Crystal, Symmetry, System, Method, Remark, Result
bare monoclinic ZrO2(-111), -, "C atom (in C4F4; bonded to 2 F and C, and to O of the surface) of reacted hexafluorobutadiene (split into C4F4 (on O and Zr) and 2 × F (on Zr)), coverage 0.75 per nm²", PBEsol ΔSCF on r2SCAN+rVV10 geometries, not checked against measurements; other products may be lower, C 1s core-level shift (CLS) from the line of C with bonds to 2 F and to C in gas-phase C₄F₆ -0.08 eV
adsorbed Mo cluster of 2 atoms on alpha-cristobalite SiO₂ (101) having 4.9 NH₂ sites per nm², -, lowest flat-lying form, r2SCAN+rVV10, "the surface is metastable, as it has a lower form", "smallest Mo-Mo separation within the cluster 1.98 Å; d_min to surface N 2.29 Å; total Bader charge of the cluster 0.11 e; μ_spin(cluster), Hirshfeld 0.1 Bohr magnetons; cluster–support adhesion energy, E_adh (gas-phase cluster fixed in the adsorbed geometry as reference, positive for binding) 1.23 eV"
H-terminated Si(100)-(2×1) (one H per dimer atom), -, "Hf atom (in C3H9HfO3; bonded to 3 O, and to Si of the surface) of the adsorbed product of the step Si-H* + Hf(OMe)4 → Si-Hf(OMe)3* + MeOH, coverage 0.85 per nm²", r2SCAN on r2SCAN+rVV10 geometries, the product may have lower forms, Hf Bader charge (ground state) 2.33 e
SiH₃I(a) → SiH₃(a) + I(a) on the Si-terminated (110) face of Mo₃Si, -, -, harmonic transition-state theory on rev-vdW-DF2, this method missed its lab check on barriers; it probably has a faster way to split, log10 k_fwd (s⁻¹) at 200 °C 11.9; log10 k_fwd (s⁻¹) at 300 °C 12.0; log10 k_fwd (s⁻¹) at 400 °C 12.1; base-10 logarithm of the per-site reverse rate constant in s⁻¹ at 300 °C and unit coverages 9.5; reactive sticking coefficient at 300 °C (log10) 0.0
amorphous Ga-Zn-O with Ga:Zn = 1:5, -, "O atom (bonded to 1 Ga and 3 Zn; 3.87 Å from the defect) at interstitial H (charge -1; as a hydroxyl; nearest metals Zn at 2.4 Å, Zn at 2.4 Å, Zn at 2.4 Å, Ga at 2.9 Å and Zn at 2.9 Å)", r2SCAN, "not checked against measurements; a learned potential made the glass; metals trap two of the electrons, and in HSE06 such forms are almost never as stable as charge +1; without the cell's charged background, about 0.2 eV higher per unit of positive charge; with the core hole its sign may differ", O 1s XPS binding energy shift (initial-state approximation) referenced to the mean of all O sites in the defect-free film 0.53 eV; initial-state O 1s core-level binding energy shift relative to the same atom in the defect-free structure 0.05 eV
Li2AuTl, F-43m, r2SCAN structure, r2SCAN+SOC + Boltzmann transport with a constant mean free path, the same calculation in r2SCAN missed its lab check; the lattice has imaginary phonons at 295 K in one or more functionals, "ordinary RH (295 K, B → 0) 0.637 ×10⁻¹⁰ m³/C"
SiO₂ on polar 4H-SiC surfaces, -, O atom (bonded to 3 Si at 1.75 to 1.78 Å; 1.8 Å from the defect's centre; 4.0 Å into the amorphous SiO2 from the interface at the Si face (0001) of 4H-SiC) at a Si dangling bond (backed by three O) (charge +1; 4.3 Å into the amorphous SiO2 from the interface at the Si face (0001) of 4H-SiC) in a stack, PBEsol ΔSCF on HSE06 geometries, atoms' shifts narrowly missed their lab check; one small model of the interface, XPS binding-energy shift of O 1s from the same atom's defect-free value 2.73 eV; initial-state contribution to the O 1s core-level shift relative to the same atom without the defect 2.93 eV; final-state contribution to the O 1s core-level shift relative to the same atom without the defect -0.20 eV
"Sn-doped GaN (P63mc, 6.25% of Ga sites substituted, 2.7×10²¹ cm⁻³)", -, "periodic array of neutral dopants, at the undoped r2SCAN lattice, no spin-orbit coupling", LAK on r2SCAN geometries, the same calculation in HSE06 missed its lab check, Burstein–Moss shift of the undoped host at the same electron concentration in the rigid-band approximation 2.174 eV; optical mass m_opt of the unperturbed host bands filled to the same electron concentration 0.626 mₑ; rigid-band unscreened plasma energy of the pristine host at equal electron density 2.46 eV
gaseous AlHCl2, -, 10 Pa in 100 Pa of N2, unimolecular rate theory on CCSD(T)//PBE0-D3(BJ), the same calculation in ωB97M-V missed its lab check on main-group rates, "log10 of the total unimolecular decomposition rate constant in s⁻¹ at 100 °C, one-step channels -28.4; log10 of the total unimolecular decomposition rate constant in s⁻¹ at 200 °C, one-step channels -20.0; log10 of the total unimolecular decomposition rate constant in s⁻¹ at 300 °C, one-step channels -14.5; log10 of the total unimolecular decomposition rate constant in s⁻¹ at 400 °C, one-step channels -10.7"
amorphous InGaZnO4 (cooled at 270 K/ps), -, "H atom (neighbours Zn at 1.71 Å (which has 3 O), Zn at 1.85 Å (4 O); nearest O at 2.50 and 2.57 Å) with the most spin in its sphere at interstitial H (charge 0; as H on metal; nearest metals Zn at 1.7 Å, Zn at 1.9 Å, In at 2.7 Å, Ga at 2.9 Å and Ga at 3.1 Å)", r2SCAN, a learned potential made the glass; the structure isn't a minimum in HSE06; this form is never the stable one in HSE06, isotropic hyperfine coupling a_iso(¹H) 633 MHz; ¹H hyperfine coupling tensor principal component (smallest in magnitude) 631 MHz; ¹H hyperfine interaction along the principal axis of second-strongest coupling 633 MHz; largest-magnitude eigenvalue of the ¹H hyperfine matrix 637 MHz
Cu(111) (clean surface), -, "reaction [C2H5O]* + Ru(EtCp)2 → EtCp* + [C2H5O]Ru(EtCp) (Ru(EtCp)2 = bis(ethylcyclopentadienyl)ruthenium) at a full inhibitor layer of ethanol (bound by EtOH → C2H5O* + ½ H2; 4.7 per nm²), less one molecule per cell,, 1.48 nm² cell", r2SCAN+rVV10, "not checked against measurements; a lower path may exist; an inhibitor lifts off the surface, over an unknown barrier; from a constrained structure, not a true saddle", ETS − E(separated reactants) 1.87 eV; energy barrier with respect to the adsorbed state 2.64 eV
Ru(acac)2(ad) + H(ad) → Ru(acac)(ad) + acacH(ad) on the (10-11) face of ruthenium, -, "Hacac: acetylacetone (enol), acac: acetylacetonate", harmonic transition-state theory on RPBE//rev-vdW-DF2, "only an estimate, as no saddle converged", "log10 of the forward rate constant in s⁻¹ at 200 °C, per site at unit coverages -2.8; log10 of the forward rate constant in s⁻¹ at 300 °C, per site at unit coverages 0.3; log10 of the forward rate constant in s⁻¹ at 400 °C, per site at unit coverages 2.4"
an isolated pair of neutral Zn and Nb atoms, -, "lowest electronic state found, relative to the separate atoms", scalar-relativistic MP2, not checked against measurements, two-body interaction energy at 0.9 Å separation 205.0 eV; two-body interaction energy at 1 Å separation 129.9 eV; two-body interaction energy at 1.1 Å separation 83.58 eV; two-body interaction energy at 1.2 Å separation 54.30 eV; two-body interaction energy at 1.3 Å separation 35.73 eV; two-body interaction energy at 1.4 Å separation 23.92 eV
non-crystalline In–Ga–Zn oxide with [In]:[Ga]:[Zn] = 3:2:1, -, "O atom (bonded to 1 In, 1 Ga and 1 Zn; to 2 Ga and 1 Zn without the defect; 1.47 Å from the defect) at interstitial H (charge -1; as a hydroxyl; nearest metals Ga at 2.3 Å, Zn at 2.5 Å, Ga at 2.6 Å, In at 2.8 Å and In at 2.8 Å)", HSE06 on r2SCAN geometries, "such values missed their lab check; a learned potential made the glass; metals trap two of the electrons, and in HSE06 such forms are almost never as stable as charge +1; includes a lasting rearrangement of the glass", ¹⁷O quadrupole coupling C_Q (eQV_zz/h) -4.45 MHz
non-crystalline In–Ga–Zn oxide with [In]:[Ga]:[Zn] = 1:4:1, -, O atom (of those within 4 Å) whose 1s level changes most at interstitial H (charge -1), HSE06 on r2SCAN geometries, such values missed their lab check; a learned potential made the glass; some sites include a lasting rearrangement of the glass; most sites probably have a lower form, "8-site mean of the magnitude of C_Q = eQV_zz/h for O-17 5.29 MHz; smallest absolute ¹⁷O quadrupole coupling constant C_Q among 8 sites 3.83 MHz; ¹⁷O NMR quadrupolar coupling magnitude abs(C_Q), highest of 8 sites 5.94 MHz; standard deviation (1σ) of the magnitude of the ¹⁷O quadrupolar coupling constant C_Q over 8 sites 0.66 MHz"
aqueous cleavage of the Ge-Si bond of Ge(OSiH3)2(SiH3)-SiH3 (a cluster model of SiGe under its native oxide) by HF, -, "3 further explicit waters, etchant at 1 mol/L, associative path", ωB97M-V/C-PCM//B3LYP-D4, this method missed its lab check, "reactant-complex free energy at 25 °C, referenced to the free reactants 28.0 kJ mol⁻¹; G_rel of the intermediate (adduct, 25 °C, separated reactants as reference) 62.7 kJ mol⁻¹; G_rel of transition state 2 (H transfer and Ge–Si bond rupture, 25 °C, zero at the isolated reactants) 171.0 kJ mol⁻¹; Gibbs free energy of the product complex relative to the separated reactants at 25 °C 1.3 kJ mol⁻¹"
180° domain wall on the (11-20) plane in wurtzite CuI, -, "the armchair inversion boundary, at -3% biaxial strain across the polar axis", r2SCAN+rVV10, -, average length of the bonds formed by Cu within a ferroelectric domain 2.562 Å; mean bond length of Cu at the wall 2.590 Å
"Hf₀.₅Zr₀.₅O₂:Sr (Pca2₁, 3.12% cation-site substitution, 1.56% of O sites vacant for charge balance)", -, "(001) film at -3% biaxial strain, one quasi-random Zr16Hf15SrO63 cell, single domain, axis 1 the long one and 3 along the polarization as counted from fluorite", LDA, not checked against measurements, stiffness tensor element c11 463 GPa; stiffness tensor element c22 372 GPa; stiffness tensor element c33 417 GPa; stiffness tensor element c23 153 GPa; stiffness tensor element c13 162 GPa; stiffness tensor element c12 222 GPa
the reaction SiI3N(C(CH3)(NCH3))(CH3)* → SiI2N(C(CH3)(NCH3))(CH3)* + I* on Si-terminated NiSi2(111), -, -, harmonic transition-state theory on r2SCAN+rVV10//rev-vdW-DF2, "the same calculation in rev-vdW-DF2 missed its lab check on barriers; a lower, chelated state may have been missed", log10 k_fwd (s⁻¹) at 200 °C 11.7; log10 k_fwd (s⁻¹) at 300 °C 11.8; log10 k_fwd (s⁻¹) at 400 °C 11.9
gaseous SnBrI2, -, name: bromodiiodotin, binary-encounter-Bethe (BEB) theory on Hartree-Fock orbitals with an ωB97M-V threshold, not checked against measurements, total electron-impact ionization cross section Q_ion(10 eV) 0.220 Å²; total electron-impact ionization cross section Q_ion(12 eV) 1.51 Å²; total electron-impact ionization cross section Q_ion(15 eV) 5.03 Å²; total electron-impact ionization cross section Q_ion(20 eV) 9.81 Å²; total electron-impact ionization cross section Q_ion(30 eV) 15.0 Å²; total electron-impact ionization cross section Q_ion(50 eV) 17.8 Å²
non-crystalline In–Ga–Zn oxide with [In]:[Ga]:[Zn] = 1:1:4, -, "O atom (bonded to 1 Ga and 2 Zn; 3.66 Å from the defect) at interstitial H (charge -1; as a hydroxyl; nearest metals Ga at 2.5 Å, Zn at 2.7 Å, In at 2.8 Å, Ga at 3.4 Å and Zn at 3.6 Å)", LAK on r2SCAN geometries, "such values missed their lab check; a learned potential made the glass; metals trap two of the electrons, and in HSE06 such forms are almost never as stable as charge +1; includes a lasting rearrangement of the glass", ¹⁷O quadrupole coupling C_Q (eQV_zz/h) 4.89 MHz
"free-standing HfO₂ slab (parent phase: polar orthorhombic Pca21, orientation: (011), cation layers: 12)", -, "polar axis c, with 3 H2O taken up on each face and 1 × (H⁺ taken off on the positive face and H⁺ added on the negative face) per 37 Å² cell", r2SCAN+rVV10, not checked against measurements, mean Bader charge of H2O bound to no cations (at the polarization's negative face) 0.00 e; mean bond length ⟨d⟩ between H₂O and its 1 cation neighbour on the face with negative bound charge 2.24 Å; mean Bader charge on H₂O bonded to 1 cation at the negative polar face 0.01 e
CCHCHCC on the Al/Co-terminated (110) surface of CoAl, -, -, rev-vdW-DF2, -, net Bader charge of the adsorbate -1.64 e; work function shift on adsorption at 1 adsorbate per 0.91 nm² -0.56 eV; harmonic ν_max of the adsorbate 3085 1/cm
single W adatom on the Mo(100) surface, -, -, transition-state theory on r2SCAN+rVV10 with PBEsol's prefactor, this method missed its lab check on barriers; the slab's magnetism may be an artefact, single-path hopping rate in the most favourable direction at 25 °C 3.4e-26 s⁻¹; single-path hopping rate in the most favourable direction at 100 °C 1.4e-18 s⁻¹; single-path hopping rate in the most favourable direction at 250 °C 6.8e-10 s⁻¹; single-path hopping rate in the most favourable direction at 400 °C 4.4e-05 s⁻¹
"aqueous conversion of [Cu(C2H6O7P2)(H2O)]⁻ (distorted T-shaped, singlet, ligand bound by 2 phosphoryl O, protonated at alcohol O and phosphoryl O ×2) to [Cu(C2H6O7P2)(H2O)2]⁻ (T-shaped, singlet, ligand bound by 1 phosphoryl O, protonated at alcohol O and phosphoryl O ×2)", -, "balanced by liquid water; ligand, in any protonation state: 1-hydroxyethane-1,1-diphosphonate", LC-ωPBE-D3(BJ)/SMD//B3LYP-D4 with no outer waters, not checked against measurements, Gibbs energy change under standard-state conditions at 25 °C 15.8 kJ mol⁻¹
"I atom transfer from adsorbed SiI₂ to the Si-terminated C54-TiSi₂(111) surface, leaving SiI*", -, -, rev-vdW-DF2, this method missed its lab check, Ea from the adsorbed reactant 0.41 eV; ETS relative to the gas-phase reactant -1.81 eV
an O vacancy holding one H in amorphous In-Ga oxide (In:Ga = 1:5), -, -, DD-PBE0, "a learned potential made the glass; not checked against measurements; leaves out levels buried in the valence band; some of its traps are shallow in r2SCAN, and may ionise in a larger cell", "σ of the occupied KS defect level over sites, charge -1 0.43 eV"
gas-phase reaction Si(CH2Ph)F3 → SiF3 + CH2Ph, -, -, r2SCAN-D4//PBE0-D3(BJ), -, bond dissociation enthalpy (BDE) at 298 K 331.1 kJ mol⁻¹
aqueous half-reaction [MnCl3(H2O)3] + e⁻ ⇌ [MnCl3(H2O)2]⁻ + H2O, -, -, ωB97M-V/SMD//B3LYP-D4 with no outer waters and a literature proton hydration energy, this method missed its lab check; the method's mean absolute error on like measurements is 0.49 V, E°_red (vs. SHE) 1.52 V
cyclo[CH(SiH₃)CHCHCHCH]* → cyclo[CH(SiH₂)CHCHCHCH]* + H* on Co/Si-terminated CoSi₂(110), -, -, harmonic transition-state theory on r2SCAN+rVV10//rev-vdW-DF2, the same calculation in rev-vdW-DF2 missed its lab check on barriers; it probably has a faster way to split; DFT didn't follow the whole path, log10 k_fwd (s⁻¹) at 200 °C 10.0; log10 k_fwd (s⁻¹) at 300 °C 10.4; log10 k_fwd (s⁻¹) at 400 °C 10.6; base-10 logarithm of the per-site reverse rate constant in s⁻¹ at 300 °C and unit coverages 3.5; reactive sticking coefficient at 300 °C (log10) 0.0
W(110) (clean surface), -, "benzenethiol adsorbed, 1.13 nm² cell", transition-state theory on r2SCAN+rVV10, -, molecular desorption activation energy from the local Arrhenius slope at 250 °C 3.96 eV; log10 of the desorption prefactor of the molecularly adsorbed species in s⁻¹ at 250 °C 20.1; log10 k_des (k_des in s⁻¹) for desorption of the intact molecule at 150 °C -27.1; log10 k_des (k_des in s⁻¹) for desorption of the intact molecule at 250 °C -18.0; log10 k_des (k_des in s⁻¹) for desorption of the intact molecule at 350 °C -11.9; log10 k_des (k_des in s⁻¹) for desorption of the intact molecule at 450 °C -7.6
second intermediate in the aqueous cleavage of the Ge-N bond of Ge(OH)3-NHGe(OH)3 (a cluster model of the oxidised surface of a nitride of Ge) by HF2⁻, -, "3 further explicit waters, etchant at 1 mol/L, associative path; at this point: adduct", B3LYP-D4/C-PCM, -, d(Ge–N) for the bond to the leaving group 2.064 Å; internuclear separation R(Ge–F) of the new bond 1.856 Å; angle subtended at the central atom by the added group and the leaving group 174 °